PET-OMat-S (machine-learned potential) gives ZnCuPd2 (C2/m) (remark: without LO-TO splitting) a top zone-centre optical mode of 235 cm⁻¹. GGA-PBEsol predicts that FeTi (Cmmm) (same cell size and shape as MnFe) has a wavenumber of the lowest-lying optical phonon at the Brillouin zone centre (negative if imaginary) of 101.2 cm⁻¹. GW (G0W0@r²SCAN) predicts that InGaS2Se (Cmc21) (-2.25% uniaxial strain along [010]) has a calculated VBM–CBM gap of 2.48 eV. r²SCAN+rVV10 predicts that Sc4AsSbPBi (P2/m) (remark: doubtful: it includes the strain energy of another functional's geometry) has a mixing enthalpy with respect to P2/m Sc4AsSb2Bi and P2/m Sc4AsP2Bi of 76.56 meV/atom.